Calculated properties

wurtzite Al0.75Sc0.25N with O on 6.25% of the anion sites and compensating vacancies on 2.08% of the cation sites, (0001) film at -1% biaxial strain, one quasi-random Al35Sc12N45O3 cell / r²SCAN+rVV10 / effective coordination number of Al: 4.0 / mean bond length of Al: 1.887 Å / effective coordination number of Sc: 4.1 / mean bond length of Sc: 2.064 Å / effective coordination number of N: 3.8 / mean bond length of N: 1.919 Å
O vacancy in the near-interface region of SiO2 on polar-face GaN, 4.1 Å from the N-face GaN (000-1) interface (interface 2) into the amorphous SiO2, bonded to 2 Si / HSE06 (remark: one site in one model) / net spin moment (charge state +1): 1 μB / shortest distance across the vacancy, Si-Si (charge state +1): 2.74 Å / largest Hirshfeld spin of one atom, on Si (charge state +1): 0.30 μB